{"formula": "D022 Al3Hf(112) with a flat, clean surface", "case": "cell cross-section parallel to the surface: 116 Å²", "xc": "PBEsol + Boltzmann transport", "remark": "the same calculation in r2SCAN missed its lab check on pure metals", "diffusivity of surface scattering, 1 - p (0 if perfectly specular)": 0.713, "⟨Δρ·d⟩ per surface, average over current directions, thick film [μΩ cm nm]": 18.84, "surface-scattering contribution to the resistivity–thickness product per surface, thick-film limit, current along [111̄] [μΩ cm nm]": 20.56, "surface-scattering contribution to the resistivity–thickness product per surface, thick-film limit, current along [11̄0] [μΩ cm nm]": 17.06, "1 - p, unrelaxed (0 for a specular surface)": 0.703, "(ρ_film − ρ_0)·t/2 for a thick film with two identical, totally diffuse surfaces [μΩ cm nm]": 26.44}
{"formula": "R3m InGaZnO₄ with Hf substituted for 4% of the Ga atoms (4.9×10²⁰ cm⁻³)", "case": "periodically doped crystal, Ga and Zn segregated by layer, neutral dopants, cell held at the pristine r2SCAN size and shape, no spin-orbit interaction", "xc": "LAK on r2SCAN geometries", "remark": "not checked against measurements", "E_F − E_C (undoped host with the same number of electrons in jellium) [eV]": 0.763}
{"formula": "CH2OH adsorbed on Ru(0001) precovered with 1.3 PhEt per nm²", "case": "1.59 nm² cell, PhEt: ethylbenzene", "xc": "RPBE//rev-vdW-DF2", "remark": "the same calculation in rev-vdW-DF2 missed its lab check on clean surfaces; the clean surface's cell may differ in width", "adsorption energy difference from the bare surface (positive if weaker) [eV]": 0.18}
{"formula": "SiClOH(ads) → OH(ads) + SiCl(ads) on Mo₃Si(110) with Si termination", "xc": "rev-vdW-DF2", "remark": "not checked against measurements", "reaction energy for separately adsorbed reactants and products [eV]": 0.21}
{"formula": "aqueous half-reaction [RuF2(OH)3(H2O)]⁻ + e⁻ ⇌ [RuF2(OH)3(H2O)]²⁻", "xc": "PBE0-D3(BJ)/SMD//B3LYP-D4 with no outer waters and a literature proton hydration energy", "remark": "the same calculation in ωB97M-V/SMD missed its lab check; the method's mean absolute error on like measurements is 0.38 V", "standard potential E° vs. SHE [V]": -0.61}
{"formula": "Sm-substituted polar orthorhombic Hf₀.₅Zr₀.₅O₂ with Sm on 6.25% of cation sites and 1.56% of the O sites vacant to compensate it", "case": "relaxed lattice parameters and positions (zero stress), one Hf₁₅Zr₁₅Sm₂O₆₃ SQS, no configurational averaging", "xc": "DFT (PBEsol)", "remark": "not checked against measurements", "a-axis length [Å]": 5.263, "b-axis lattice parameter [Å]": 5.055, "cell parameter c [Å]": 5.090}
{"formula": "gas-phase dissociative electron attachment e⁻ + Ti(MeCp)Cl3 → Ti(MeCp)Cl2⁻ + Cl", "xc": "ωB97M-V//ωB97X-D3(BJ)", "remark": "not checked against measurements", "thermochemical onset at 0 K [eV]": 1.92}
{"formula": "reaction SbCl₂(SH)(g) + e⁻ → SbCl(SH)⁺(g) + Cl⁻(g) + e⁻", "xc": "ωB97M-V//ωB97X-D3(BJ)", "remark": "not checked against measurements", "thermochemical onset at 0 K [eV]": 7.54}
{"formula": "amorphous In-Zn oxide (In:Zn = 5:1)", "case": "O atom (bonded to 2 In and 2 Zn; 2.97 Å from the defect) at interstitial H (charge -1; as H on metal; nearest metals Zn at 1.6 Å, In at 1.9 Å, In at 2.9 Å, Zn at 3.1 Å and In at 3.5 Å)", "xc": "DFT (r2SCAN)", "remark": "not checked against measurements; a learned potential made the glass; usually not the lowest form at this charge; without the cell's charged background, about 0.2 eV higher per unit of positive charge; with the core hole its sign may differ", "initial-state contribution to the O 1s binding energy shift from the average over O atoms in the defect-free film [eV]": 0.37, "initial-state chemical shift of the O 1s XPS binding energy from the same atom's defect-free value [eV]": 0.04}
{"formula": "gaseous NiCl(NH2)", "case": "name: amidochloronickel", "xc": "ωB97M-V//ωB97X-D3(BJ)", "remark": "not checked against measurements; a ground state's spin is unsure; spin-contaminated", "AIE [eV]": 9.50}
{"formula": "reaction (CF₃)₂CHOH(g) + e⁻ → (CF₃)₂COH⁺(g) + H⁻(g) + e⁻", "case": "parent molecule: hexafluoroisopropanol", "xc": "r2SCAN-D4//ωB97X-D3(BJ)", "remark": "not checked against measurements", "thermochemical onset at 0 K [eV]": 11.94}
{"formula": "α-quartz silicon(IV) oxide", "sg": "P3₂21", "case": "interstitial carbon, charge 0, C1 symmetry, atom: the defect's C, with 1 O and 2 Si as neighbours", "xc": "DFT (r2SCAN)", "Einstein frequency along the stiffest axis (all other atoms fixed) [cm⁻¹]": 1264, "single-atom vibrational frequency along the axis of intermediate stiffness with all other atoms frozen [cm⁻¹]": 934, "single-atom vibrational frequency in the softest direction with all other atoms frozen [cm⁻¹]": 512}
{"formula": "amorphous In-Ga-Zn oxide (In:Ga:Zn = 1:1:2)", "case": "O atom (neighbours Ga at 1.87 Å (which has 4 O), Zn at 1.96 Å (4 O), Zn at 1.99 Å (4 O), Zn at 2.12 Å (4 O); 3.94 Å from the defect) at an O vacancy (charge +2; the missing O was bonded to 2 In and 2 Zn; nearest metals In at 2.0 Å, Zn at 2.4 Å, In at 2.5 Å, Zn at 3.2 Å and Zn at 3.3 Å), 1 eV broadening, energy scale calibrated to ZnO's measured peak", "xc": "r2SCAN with a full core hole", "remark": "not checked against measurements; a learned potential made the glass; includes a lasting rearrangement of the glass", "absolute height of the 1st of 3 peaks in the oxygen K-edge absorption spectrum [Mb]": 1.10, "cross section at the 2nd of 3 maxima in the O K-edge NEXAFS [Mb]": 1.10, "maximum cross-section of the 3rd of 3 peaks in the O K-edge absorption spectrum [Mb]": 0.36}
{"formula": "isolated system of one neutral calcium atom and one neutral zinc atom", "case": "collision: head-on, energy: CM frame, electronic state: lowest found", "xc": "scalar-relativistic r2SCAN", "remark": "not checked against measurements", "r_min(E = 1000 eV) [Å]": 0.517, "r_min(E = 3000 eV) [Å]": 0.3481}
{"formula": "Rh₇B₃", "sg": "P6₃mc", "case": "r2SCAN-relaxed structure", "xc": "r2SCAN + Boltzmann transport with a constant mean free path", "remark": "not checked against measurements", "transverse orbital magnetoresistance ratio averaged over three axes for field times mean free path of 100 T nm [%]": 3.8, "transverse orbital magnetoresistance ratio averaged over three axes for field times mean free path of 1000 T nm [%]": 60, "longitudinal orbital magnetoresistance Δρ/ρ at Bℓ = 100 T nm, averaged over three axes [%]": 1.0, "longitudinal orbital magnetoresistance Δρ/ρ at Bℓ = 1000 T nm, averaged over three axes [%]": 13}
{"formula": "diamond cubic Si", "sg": "Fd-3m", "case": "B on Si's site next to Zn on Si's site, net spin 0 μB at charge -1 and 1 μB at charge -2", "xc": "hybrid DFT (HSE06)", "remark": "the pair isn't bound at some charges", "generalized coordinate change ΔQ, charge states -1/-2 [amu^½ Å]": 3.56, "largest shift in atomic position between the relaxed -1 and -2 charge states [Å]": 0.41}
{"formula": "Au₃K₂", "sg": "Immm", "case": "r²SCAN geometry, a < b < c setting", "xc": "r2SCAN with spin–orbit coupling + Boltzmann transport with a constant mean free path", "remark": "the same calculation in r2SCAN missed its lab check; so anisotropic that a polycrystal's value can lie far from the mean", "Hall carrier concentration n_H at 295 K (from the magnitude of the mean R_H) [×10²² cm⁻³]": 1.84, "Hall mobility at 295 K divided by the mean free path in nm [cm2/V·s]": 1.23}
{"formula": "reduced-density amorphous InGaZnO₄ (ρ = 5.53 g cm⁻³)", "case": "O atom (bonded to 3 In and 1 Zn; 3.86 Å from the defect) at an O vacancy holding one H (charge +1; as H on metal; the missing O was bonded to 4 In; nearest metals In at 2.2 Å, In at 2.3 Å, In at 2.5 Å, In at 2.5 Å and Ga at 3.5 Å)", "xc": "DFT (r2SCAN)", "remark": "such values missed their lab check; a learned potential made the glass", "¹⁷O quadrupolar coupling constant C_Q [MHz]": 0.86, "EFG asymmetry parameter η": 0.47}
{"formula": "SrRuO₃/t-PbTiO₃ (P4mm)/SrRuO₃ (001) junction with SrO-terminated electrodes at zero bias (short circuit)", "case": "17 cation planes thick, ending in TiO2, cubic perovskite SrRuO3 strained to fit the film, abrupt single-domain model, with Hf in place of all the outermost cations at its top interface, polarized toward the top interface", "xc": "HSE06 band edges on the r2SCAN+rVV10 line-up", "remark": "this method missed its lab check; sensitive to spin; a band edge is near the Fermi level in r2SCAN+rVV10, so carriers may spill into the film", "Schottky barrier for electrons Φ_Bn (P away from the contact) [eV]": 2.15, "Schottky barrier for electrons Φ_Bn (P toward the contact) [eV]": 0.66, "hole Schottky barrier height with polarization pointing away from the interface [eV]": 0.71, "hole barrier Φ_h at the interface with positive bound polarization charge [eV]": 2.20}
{"formula": "Si₂ adsorbed on the Rh(111) surface", "xc": "r2SCAN+rVV10//rev-vdW-DF2", "remark": "the same calculation in rev-vdW-DF2 missed its lab check; an adsorbate's atoms are at most weakly bonded to each other; some starts fell apart, so it may be short-lived; the slab's lower magnetic state isn't used", "formation energy referenced to gas-phase SiH₄ and H₂ [eV]": -2.96}
{"formula": "gas-phase reaction Hf(CH3O)(MeCp)2(CH3) + SiH3NHSiH3 → Hf(N(SiH3)2)(CH3O)(MeCp)2 + CH4", "case": "second reactant: a molecular model of an imide bridge; surface modeled: silicon nitride", "xc": "ωB97M-V//ωB97X-D3(BJ)", "remark": "not checked against measurements", "ΔH_r(T = 298 K) [kJ/mol]": -127.9, "Gibbs free energy of reaction at 100 °C and 1 bar [kJ/mol]": -101.3, "Gibbs free energy of reaction at 200 °C and 1 bar [kJ/mol]": -94.5, "Gibbs free energy of reaction at 300 °C and 1 bar [kJ/mol]": -87.6, "Gibbs free energy of reaction at 400 °C and 1 bar [kJ/mol]": -80.7}
{"formula": "gas-phase dissociative ionization e⁻ + PhCF3 → C7H5F2 (SMILES F[C](F)c1ccccc1) + F⁺ + 2 e⁻", "case": "parent molecule: trifluoromethylbenzene", "xc": "ωB97M-V//ωB97X-D3(BJ)", "thermochemical onset at 0 K [eV]": 22.52}
{"formula": "amorphous InGaZnO_x (In/Ga/Zn molar ratio 3/1/1)", "case": "O atom (bonded to 2 In and 1 Ga; 3.77 Å from the defect) at interstitial H (charge -1; as H on metal; nearest metals In at 1.8 Å, Ga at 1.8 Å, In at 3.1 Å, Ga at 3.1 Å and In at 3.4 Å)", "xc": "HSE06 on r2SCAN geometries", "remark": "such values missed their lab check; a learned potential made the glass; usually not the lowest form at this charge; the sign means little, as η is near 1", "¹⁷O quadrupolar coupling constant C_Q [MHz]": -4.35}
{"formula": "w-aluminium nitride", "case": "aluminum-vacancy-assisted migration of aluminum-site magnesium, path: the lowest for long-range travel within one plane, charge -4", "xc": "hybrid DFT (HSE06)", "remark": "the pair may not be bound; not checked against measurements", "diffusion barrier [eV]": 2.38}